With DD-r2SCAN, we obtain for Sn substituting for Hf (Sn_{Hf}) in monoclinic hafnium oxide (space group P21/c) (in its lowest form at each charge) (remark: not checked against measurements) a lowest of the three principal elastic dipole components, charge -2, Fermi level pinned to the VBM (positive = lattice dilation) of 17.0 eV, an intermediate principal value of the elastic dipole tensor (positive = expansive) for charge state -2, Fermi level at the VBM of 18.2 eV and an elastic dipole tensor, max. principal value (q = -2, EF at VBM, > 0 for expansion) of 27.6 eV.
With r2SCAN, we obtain for a C vacancy adjacent to P substituting for Si (V_{C}–P_{Si}) in 3C-silicon carbide (space group F-43m) (in its lowest form at each charge) (remark: not checked against measurements) a lowest of the three principal elastic dipole components, charge +1, Fermi level pinned to the VBM (positive = lattice dilation) of -11.3 eV, an intermediate principal value of the elastic dipole tensor (positive = expansive) for charge state +1, Fermi level at the VBM of -11.3 eV and an elastic dipole tensor, max. principal value (q = +1, EF at VBM, > 0 for expansion) of 15.1 eV.